r2SCAN predicts that Sr2HgGe (space group P4/mmm) (P4/mmm order with 67% unlike pairs) (remark: doubtful) has a total-energy difference E − E(ordered Fm-3m) of 60.15 meV/atom.
SevenNet-0 (machine-learned potential) predicts that CrAlF6 (space group P4/mmm) (P4/mmm order with 67% unlike pairs) has a total-energy difference E − E(ordered Fm-3m) of 7.216 meV/atom.
PBEsol gives Ca6SnSiO2 (space group #123) (P4/mmm order with 67% unlike pairs) a total-energy difference E − E(ordered Fm-3m) of -2.482 meV/atom.